DFT results

orthorhombic NaSi2N3 in Imm2; a calculation of effective masses (r2SCAN on HSE06's structure, without spin-orbit coupling); averaged hole mass from the r2SCAN meta-GGA: 1.33 m0; electron DOS mass: 0.97 m0; electron effective mass in the lightest direction: 0.41 m0; maximum directional electron effective mass: 2.21 m0; energy separation to the next conduction band at the CBM: 0.24 eV; m*_DOS,h: 2.92 m0
trigonal Cu2Zr2Te5 in P-3m1; r2SCAN, from the Fermi surface; mean plasma energy ħω_p: 1.51 eV
rhombohedral Rb3Au3Sb2 in R-3m; r2SCAN+rVV10 with independent particles and r2SCAN+rVV10's gap; independent-particle electronic dielectric constant: 9.46; polarization-dependent absorption edge shift: 0.36 eV
hexagonal hafnium monosulfide in P6_3/mmc; r2SCAN; ΔE_f: -1.5 eV/atom
tetragonal NaLiZn2Sb2 in I-42d; r2SCAN; electron effective mass m*: 0.14 m0
hexagonal Li2Sr2SbP in P-6m2; HSE06; computed band-gap energy: 1.6 eV
TlGeCl3 in R3c; r2SCAN; ε_s: 12
orthorhombic BiThTe in Cmcm; r2SCAN+rVV10; solar absorptance of a flat surface: 57 %; −ε_1/ε_2 at 633 nm: 0.00; R(633 nm): 40 %
YRu2B2 in P6222; r2SCAN; average volume per atom: 14 Å³/atom
tetragonal NaZn2InTe4 in I-42m; r2SCAN+rVV10; ΔE_f: -0.6 eV/atom
LiLaSnGe in Cmcm; PBEsol; resistivity of a square wire of width 8 nm at 300 K: 40.4 μΩ-cm
rhombohedral Tl3SbS3 in R3m; r2SCAN, of the electrons alone, at long wavelengths; refractive index anisotropy (Δn): 0.230; refractive index: 3.021
cubic tricesium bismuthide in Fm-3m; r2SCAN+rVV10; total magnetic moment per atom: 0.0 μB per atom
monoclinic auric bromide in P2_1/c; r2SCAN+rVV10; average volume per atom: 30 Å³/atom
orthorhombic KLiPtS3 in Cmcm; r2SCAN; ΔE_f: -0.9 eV/atom
rhombohedral PbZn(BO3)2 in R-3; HSE06; ΔE_f: -1.8 eV/atom
monoclinic Sc2AlO3(BO3) in P2_1/m; r2SCAN; ΔE_f: -3.4 eV/atom
triclinic CdSn2F6 in P1; r2SCAN; average volume per atom: 16 Å³/atom
monoclinic CaTiOF4 in P2_1/c; r2SCAN; mass per unit volume: 3.08 g/cm³; E_hull (compound itself excluded from the hull): 9 meV/atom; E_coh: 5.72 eV/atom
rhombohedral Mg3SbAs in R-3; r2SCAN; ΔE_f: -0.6 eV/atom
rhombohedral AgPaO3 in R-3c; r2SCAN; modulus of rigidity: 45 GPa; E-modulus: 122 GPa
orthorhombic BaH2TeO2F4 in Pmn2_1; r2SCAN; mass per unit volume: 4.56 g/cm³; E_hull (compound itself excluded from the hull): 38 meV/atom; E_coh: 4.09 eV/atom
monoclinic TlFeSe2 in C2/m; r2SCAN; electron DOS mass: 6.57 m0; electron effective mass in the lightest direction: 3.25 m0; maximum directional electron effective mass: 7.04 m0; energy separation to the next conduction band at the CBM: 0.07 eV; m*_DOS,h: 2.43 m0; minimum eigenvalue of the hole effective-mass tensor: 0.93 m0
hexagonal CaAgSb in P-62m; r2SCAN; computed band-gap energy: 0.0 eV